Simulation summary

Hg2Zn2S2TeSe (space group Cm)
functional: vdW-DF-C09
E_mix (ref. HgZnSSe and HgZnSTe, both Cm): 4.667 meV per atom